Calculated properties

* wurtzite-structure AlN containing 16.7 at.% calcium and 16.7 at.% silicon relative to total cations, (0001)-oriented film at -2% biaxial strain, single Al32Ca8Si8N48 special quasirandom structure, monodomain: LDA (remark: the same calculation in r2SCAN+rVV10 missed its lab check; functionals disagree widely) piezoelectric strain coefficient d33,f of a clamped thin film, normal to the film plane 2.92 pm/V
* atomic hydrogen bound to Rh(111) in the presence of 2.5 preadsorbed Cp ligands per nm², in-plane cell area 1.57 nm²: rev-vdW-DF2 (remark: this method missed its lab check on clean surfaces) energy of formation from H2(g) -0.45 eV
* Co_Ru at the Σ3 (112)[1-10] STGB in CsCl-type RuAl, Γ = 1/0.87 atoms/nm²: r2SCAN (remark: not checked against measurements; the host has moments that may be an artifact) solute segregation energy to the energetically preferred site from a substitutional site in bulk RuAl (negative if bound) -0.13 eV
* InGaZnO4 (P2/m, No. 10), W-H pair (W_{In}–H_{i}), cation-ordered structure, In site coordinated by 6 O, average distance 2.19 Å, total magnetic moment 1 μB for q = +3 and 2 μB for q = +2: DD-r²SCAN (remark: the pair isn't bound at some charges; from an extrapolated curve; such barriers missed their lab check, and real ones can be far lower) ΔE_b for electron capture, q = +3 (classical, from potential energy curves along the configuration coordinate) 0.02 eV, classical barrier for hole capture at charge state +2 (configuration-coordinate diagram) 0.96 eV
* [FeF(OH)(H2O)4]⁺(aq), spin-5/2 octahedral complex: ωB97M-V/SMD//B3LYP-D4 with 12 explicit outer waters Σq_IAO(outer H2O) 0.44 e
* the reaction SiH4* + Cl* → SiH3* + HCl* on Si-terminated C54-TiSi2(111) precovered with 10.3 Cl per nm², 1.36 nm² cell: harmonic transition-state theory on r²SCAN+rVV10//rev-vdW-DF2 (remark: the same calculation in rev-vdW-DF2 missed its lab check on clean surfaces' barriers; the surface itself rearranges; the layer rearranges into a lower form than its reference; an adsorbed state may be short-lived; the layer has a lower arrangement that the search missed; the layer rearranges into a higher form than its reference, and a lower one may exist; may include a further rebuilding of the surface; a lower path may have been missed; only an estimate, as no saddle converged) log10 of the reverse rate constant in s⁻¹ at 300 °C, per site at unit coverages -2.2
* beta-Si3N4 (P63/m), interstitial Al, charge +3, no free-carrier scattering, 1e20 defects/cm³: HSE06 (partly with r²SCAN force constants) + T-matrix and Boltzmann transport (remark: the same calculation in r2SCAN missed its lab check on dopants that give free carriers; the defect's scattering is probably a little low; this method makes the pure crystal's conductivity far too high) mean phonon scattering rate at 2 THz due solely to defect-induced IFC changes 0.39 ns⁻¹, mean phonon scattering rate at 3 THz due solely to defect-induced IFC changes 4.6 ns⁻¹, mean phonon scattering rate at 4 THz due solely to defect-induced IFC changes 8.0 ns⁻¹, mean phonon scattering rate at 6 THz due solely to defect-induced IFC changes 110 ns⁻¹, mean phonon scattering rate at 8 THz due solely to defect-induced IFC changes 100 ns⁻¹, mean phonon scattering rate at 12 THz due solely to defect-induced IFC changes 100 ns⁻¹
* non-crystalline TiO2 with 4.1 surface OH groups per square nanometer, tricarbonyl(trimethylenemethane)ruthenium adsorbed, 1.46 nm² supercell, gas pressure 10 Pa: transition-state theory on rev-vdW-DF2//r²SCAN+rVV10 (remark: not checked against measurements; one patch of a glass that a learned potential made) log10(equilibrium coverage) of the molecularly adsorbed species at 250 °C, as a fraction of sites and with reactions neglected -7.6
* alpha-quartz GeO2 (P3121), vacancy of Ge, charge -1, spin 1/2, about C1 symmetry, nucleus: O with 1 Ge at 1.77 Å, with the most spin: HSE06 (remark: this charge is never the stable one) ¹⁷O A-tensor eigenvalue of smallest magnitude 101 MHz, intermediate-magnitude principal value of the ¹⁷O hyperfine tensor 104 MHz, principal component of A(¹⁷O) with the largest absolute value -313 MHz, core contribution to the ¹⁷O Fermi contact term 118 MHz
* clean W(110) vs. amorphous SiO2 with 4.1 OH/nm², initial uptake of HfI4 after the inhibitor 3-hexyne (100 Pa; a layer with a one-molecule gap in each cell wherever it stays), p_precursor = 10 Pa: transition-state theory on optB88-vdW//r²SCAN+rVV10 (no better than guessing on published processes) (remark: r2SCAN+rVV10 missed its lab check on sticking probabilities; first steps on ideal surfaces, not a film's selectivity; one patch of a glass that a learned potential made; the limits are for a further step that takes 1 s or no time; the reference surface relaxed to a lower form; the slab has a lower form; this approach missed its lab check on selectivity; uptake on W(110) may be too high) lower bound on log10 of the ratio of uptake rates, W(110) to SiO2, at 350 °C -3.2, upper end of the range of log10(rate on W(110) / rate on SiO2) for uptake at 350 °C 0.0
* m-phase HfO2 with P21/c symmetry, -2% biaxial strain relative to the polar phase's (001) plane, lowest-energy orientation for this phase: r2SCAN (remark: not checked against measurements) relative energy with respect to the ferroelectric Pca2_1 film -52.6 meV per formula unit
* the gas-phase ion-pair formation e⁻ + Co(CO)(NO)(CNMe) → Co(CO)(NO)⁺ + CNMe⁻ (as loosely held pieces) + e⁻, CNMe: methyl isocyanide: r²SCAN-D4//ωB97X-D3(BJ) (remark: not checked against measurements) 0 K thermochemical limit for the reaction 9.89 eV